HSE06 hybrid DFT predicts that a complex of a substitutional In impurity and a substitutional B impurity (InSi–BSi) in elemental silicon (net spin moment: 1 μB for charge -1, 0 μB for charge -2) (remark: the pair isn't bound at some charges; such energies were too low in their lab check) has a vertical PL energy, conduction band electron captured by the defect at q = -1 of 0.35 eV, a vertical electron photoionization energy of the defect in charge state -2 of 0.66 eV, an Eem for hole capture at q = -2 (vertical, if radiative) of 0.48 eV and a vertical valence-band-to-defect transition energy, initial charge -1 of 0.79 eV.